First-principles data

With PW6B95-D3(BJ)//ωB97X-D3(BJ), we obtain for a gas-phase ligand-exchange intermediate (reactants MoO2F2 + AlH(CH3)2, products MoH(O)2F + Al(CH3)2F) (singlet, with both the old and the new bonds) (remark: not checked against measurements) a relative enthalpy at 298 K (vs. separated reactants) of -142.0 kJ/mol.
Calculations on an I atom (in I3Ti; bonded to Ti, and to Al of the surface; one of 3 alike) of reacted TiI4 (split into I3Ti (on Al and O) and I (on Al)) on clean (0001)-oriented α-Al2O3 surface (coverage 0.73 per nm²) with r2SCAN on r2SCAN+rVV10 geometries (remark: other products may be lower; less sure, as electrons probably drifted into a level that the hole pulls down) yield a Bader atomic charge q(I) in the core-hole final state, hole charge counted of 0.06 e and a change in adsorbate Bader electron population from the ground state to the core-hole state (overestimates electron transfer) of 0.24.
Calculations on gaseous MoCl5(NCO) (name: pentachloro(isocyanato)molybdenum) with B2GP-PLYP-D3(BJ)//ωB97X-D3(BJ) (remark: not checked against measurements) yield a vertical IP of 10.67 eV, an adiabatic ionisation energy to the rearranged cation of 9.54 eV, an EA (vertical) of 4.07 eV, an electron affinity (adiabatic) of 4.42 eV and an anion VDE of 4.36 eV.
Calculations on an aluminum-for-hafnium substitution in monoclinic HfO2 (charge 0, spin 1/2, about C1 symmetry, nucleus: Hf with 7 O at 2.03 to 2.29 Å, 2.29 Å from the atom with the most spin) with HSE (remark: a lower, rearranged state exists; the isotropic part lacks core polarization) yield a ¹⁷⁷Hf HFC principal value Aii (lowest in magnitude) of -13.9 MHz, a principal component of A(¹⁷⁷Hf) with the second-largest magnitude of -14.5 MHz and a ¹⁷⁷Hf A-tensor eigenvalue of largest magnitude of -16.6 MHz.
With rev-vdW-DF2//r2SCAN+rVV10, we obtain for the reaction Sn(acnac)* + Hacnac(g) → Sn(acnac)2* + H* (on O) (acnac = 4-iminopent-2-en-2-olate) at a top Sn atom (originally bonded to 5 O) on bare rutile SnO2(110) (1.29 nm² cell) (remark: not checked against measurements; a state may be metastable; sensitive to the slab's thickness) a ΔE_rxn for the ligand-uptake step of -0.20 eV.
With harmonic transition-state theory on RPBE//rev-vdW-DF2, we obtain for the step from cyclo[C(C(C)(CH3))CCHC(CH3)(O)CHCH]* and O* (initial state) to cyclo[C(C(C)(CH2))CCHC(CH3)(O)CHCH]* and OH* (final state) on the Ru(10-11) facet a log10 of the forward rate constant in site⁻¹ s⁻¹ at 200 °C and unit coverages of -2.8, a log10 of the forward rate constant in site⁻¹ s⁻¹ at 300 °C and unit coverages of -0.1, a log10 of the forward rate constant in site⁻¹ s⁻¹ at 400 °C and unit coverages of 1.8 and a log10 of the reverse rate constant in s⁻¹ at 300 °C, per site at unit coverages of 5.1.
With optB88-vdW//rev-vdW-DF2, we obtain for the elementary step MoCl4* + * → MoCl3* + Cl* on Mo(110) (remark: this method puts whole depositions too far uphill) a reaction energy for separately adsorbed reactants and products of 0.23 eV.
With LDA on r2SCAN geometries, we obtain for shear displacement of 1/2[1-11] across the (110) slip plane in IrAl in No. 221 (remark: not checked against measurements; the energy rises all the way to the end) an unstable SFE with out-of-plane relaxation only of 1401 mJ/m².
Calculations on substitutional Si on the Ni site 0.1 Å beneath the Ni/Si-terminated (010) surface of NiSi (axes b < a < c) with r2SCAN+rVV10 on rescaled rev-vdW-DF2 geometries (remark: the same calculation in rev-vdW-DF2 missed its lab check on pure metals) yield a ΔE for host + Si(s) → host with Si replacing one Ni + Ni(s, ferromagnetic) of 0.74 eV and a seg. energy (ref. like site at depth 5.0 Å, negative favors this site) of -1.99 eV.
With HSE06 on r2SCAN geometries, we obtain for an O atom (bonded to 2 Ga and 1 Zn; 3.52 Å from the defect) at an O vacancy holding one H (charge -1; as H on metal; the missing O was bonded to 1 In and 2 Zn; nearest metals Zn at 1.9 Å, In at 2.4 Å, Zn at 2.8 Å, Ga at 3.2 Å and Ga at 3.4 Å) in amorphous InGaZnO4 of low density (5.24 g/cm³) (remark: such values missed their lab check; a learned potential made the glass; metals trap two of the electrons, and in HSE06 such forms are almost never as stable as charge +1) a ¹⁷O NMR quadrupolar coupling parameter C_Q of 4.23 MHz.
With optB88-vdW//rev-vdW-DF2, we obtain for Rh(CH2CHCH2)3 adsorbed on the Al/Rh termination of RhAl(110) (remark: the same calculation in rev-vdW-DF2 missed its lab check on binding energies) a G_ads (harmonic), 10 Pa, 200 °C of 0.51 eV, a G_ads (harmonic), 10 Pa, 300 °C of 0.78 eV and a G_ads (harmonic), 10 Pa, 400 °C of 1.05 eV.
Calculations on interstitial H in Si2ON2 in Cmc21 (in the growth that favours it most, with chemical potentials relative to the elements of -0.71 eV for H) with r2SCAN with HSE06 band edges (remark: a lower state may be missing; not checked against measurements) yield an E_form at the VBM (q = +1) of -1.17 eV, an E_form at the VBM (q = 0) of 3.10 eV, an E_form at the VBM (q = -1) of 6.45 eV and a defect formation enthalpy with the Fermi energy at midgap of 2.14 eV.
Calculations on the reaction 3/2 [RhCl(PF3)2]2(g) + 11/4 Si2H6(g) → Rh3Si4(s) + 6 PF3(g) + 3/2 SiCl2(g) + 33/4 H2(g) with RPBE//rev-vdW-DF2 (remark: this method missed its lab check, putting depositions too far uphill) yield a reaction energy from total electronic energies of -2.55 eV, a free energy of reaction, ΔGr, at 200 °C and a partial pressure of 1 bar for each gas of -10.53 eV, a free energy of reaction, ΔGr, at 300 °C and a partial pressure of 1 bar for each gas of -12.02 eV and a free energy of reaction, ΔGr, at 400 °C and a partial pressure of 1 bar for each gas of -13.50 eV.
With r2SCAN+rVV10, we obtain for the reaction H* + H* → H2(g) (recombinative desorption) at neighbouring atoms of two dimers in one row (Ge-H and Ge-H) on Ge(001)-2x1:H (2.56 nm² cell) a ΔE_ZPE of activation of -0.07 eV and a change in zero-point energy on reaction to the separated products of -0.14 eV.
With r2SCAN ΔSCF on r2SCAN+rVV10 geometries, we obtain for a surface Ru atom (bonded to H, 6 Al and 4 Ru; level with the adsorbate-free surface's top heavy atom; one of 2 alike) beside reacted SiH3 (split into SiH (on Ru) and 2 × H (on Ru)) on clean RuAl(110) (coverage 1.00 per nm²) (remark: its lab check passed, but had no case like this; other products may be lower) a ΔBE(Ru 3d5/2) vs. the substrate peak of -0.04 eV, a Ru 3d5/2 core-level shift excluding final-state screening, relative to the same line of the substrate of 0.06 eV and a relaxation contribution to the Ru 3d5/2 chemical shift with respect to the substrate peak of -0.10 eV.
With CCSD(T)//PBE0-D3(BJ), we obtain for the gas-phase reaction Ir(MeCp)(chd) + H2 → IrH(chd) + MeCpH (chd: 1,3-cyclohexadiene) (remark: not checked against measurements) an enthalpy change of the reaction at 298 K of 251.6 kJ/mol.